crystal & case & method & remark & result \\
\hline
adsorbed CHCHN on Si-terminated NiSi2(111) & - & optB88-vdW//rev-vdW-DF2 & the same calculation in rev-vdW-DF2 missed its lab check & energy of formation from CH4(g), NH3(g) and H2(g) 2.73 eV \\
amorphous In2O3 (a-In2O3) & 11 O atoms (those within 4 Å of the defect) at an O vacancy (charge 0; the missing O was bonded to 3 In; nearest metals In at 1.7 Å, In at 2.0 Å, In at 2.6 Å, In at 3.8 Å and In at 3.8 Å) & r2SCAN meta-GGA & not checked against measurements; a learned potential made the glass; it may ionize in a larger cell & average initial-state O 1s BE shift vs. the same atoms in the defect-free cell 0.06 eV \\
amorphous In-Ga-Zn oxide (In:Ga:Zn = 3:2:1) & O atom (bonded to 2 In, 1 Ga and 1 Zn; 4.00 Å from the defect) at interstitial H (charge -1; as H on metal; nearest metals Ga at 1.8 Å, In at 2.0 Å, Zn at 2.4 Å, In at 2.5 Å and Ga at 2.8 Å) & LAK on r²SCAN geometries & such values missed their lab check; a learned potential made the glass; usually not the lowest form at this charge; includes a lasting rearrangement of the glass & NQCC C_Q for ¹⁷O 1.93 MHz \\
O⁻ + SnCl⁺ ion-pair channel of gas-phase SnOCl under electron impact & - & r²SCAN-D4//ωB97X-D3(BJ) & not checked against measurements & thermochemical threshold at 0 K 9.32 eV \\